Computed values

Calculations on OH⁻-mediated Ge–O bond scission in the GeO2 model cluster Ge(OH)3-OGe(OH)3 in water (no extra explicit H2O, [etchant] = 1 M, associative mechanism) with PBE0-D3(BJ)/SMD//B3LYP-D4 (remark: this method missed its lab check; with so few waters the separated reactants lie too high, so the etchant seems too reactive) yield a ΔG of the reactant complex vs. separated reactants (25 °C) of -68.0 kJ mol⁻¹, a Gibbs free energy of the first transition state (Ge-O bond formation and H transfer) relative to the separated reactants at 25 °C of -48.2 kJ mol⁻¹, a free energy ΔG of the reaction intermediate referenced to infinitely separated reactants (adduct, 25 °C) of -79.8 kJ mol⁻¹, a free energy of the second transition state (Ge–O bond breaking) relative to the isolated reactants at 25 °C of -50.1 kJ mol⁻¹ and a G_rel of the product complex (25 °C, reference: infinitely separated reactants) of -62.7 kJ mol⁻¹.
Calculations on the vacancy–tantalum complex (V_O–Ta_Zr) in monoclinic zirconium oxide (charge 0, spin 1/2, on the O site with 4 Zr at a mean 2.21 Å, about C1 symmetry, nucleus: O with 1 Ta at 2.04 Å and 2 Zr at 2.07 to 2.15 Å, 2.04 Å from the atom with the most spin) with PBEsol on HSE06 geometries yield a ¹⁷O A_iso of 1.99 MHz, an anisotropic ¹⁷O hyperfine coupling constant b (A∥ = a + 2b) of -3.78 MHz, a quadrupolar coupling constant χ of oxygen-17 of -1.47 MHz and a net spin within the atom's Voronoi cell of 0.049 electrons.
With DFT (r2SCAN), we obtain for interstitial O at the Σ5 (310)[001] symmetric tilt grain boundary in bcc Mo (1 O atom per 0.31 nm² of GB, loaded normal to the GB at 0 K, lateral dimensions fixed, 52-site bicrystal, minimum width 5.2 Å, GB spacing 13 Å, strain relative to the clean bicrystal length, tension positive) (remark: not fully relaxed; a rearranged structure's, as it has already given way in part) a stress along the loading direction at 18% strain of 16.3 GPa and a stress along the loading direction at 21% strain of 14.0 GPa.
With ωB97M-V//ωB97X-D3(BJ), we obtain for the gas-phase dissociation W(CO)4(PMe3)⁺ → W(CO)4 + PMe3⁺ (remark: not checked against measurements; far from the other functionals) an E_diss at 0 K of 2.98 eV.
With r²SCAN+rVV10, we obtain for ordinary Si–O bond in the vicinity of the interface of amorphous HfO2 on amorphous SiO2 (1.3 Å into the amorphous SiO2 from interface 1, total charge 0, reaction: among the atoms of Si-O + HCl, a step that breaks Cl-H and forms O-H and Si-Cl) (remark: one path at one site in one model; a more direct path may be much lower; more than one step, with one saddle converged; not checked against measurements) a forward activation energy of 2.72 eV.
With rev-vdW-DF2, we obtain for S-for-Si substitution at one site 5.4 Å below the Si-terminated C49-TiSi2(021) surface (setting with a < c < b) (remark: the real surface would probably be partly covered by its own adatoms) a height of S relative to the top atomic plane of the clean surface of -5.36 Å, an off-centre displacement of the sulfur atom of 0.16 Å, a S–Si nearest-neighbour distance of 2.44 Å, a S–Ti nearest-neighbour distance of 2.56 Å, an atoms-in-molecules (AIM) charge of sulfur of -1.22 e and a maximum host-atom displacement Δr_max of 0.47 Å.
With CCSD(T) with measured sublimation enthalpies, we obtain for the reaction Ir(hfac)(CO)2(g) + 9/2 H2(g) + 3/2 O2(g) → Ir(s) + CF3CHO(g) + CO2(g) + 3 CO(g) + CH4(g) + H2O(g) + 3 HF(g) (hfac: hexafluoroacetylacetonate) a ΔrH(298 K) of -7.72 eV.
Calculations on a 5-atom zinc nucleus on the clean TiC(100) surface (most stable configuration found, no reaction with the surface) with DFT (PBEsol) (remark: the same calculation in r2SCAN+rVV10 missed its lab check) yield a −E_form per atom of the adsorbed cluster, relative to isolated adatoms (positive = stable) of 0.85 eV, a detachment energy of one atom to an isolated adatom of 0.95 eV, an energy per atom above the bulk-metal reference of 0.35 eV, a cluster binding energy per atom with respect to atoms in vacuum (> 0 if bound) of 1.24 eV and a reaction energy for dissociation into adsorbed fragments of 3 and 2 atoms of 1.21 eV.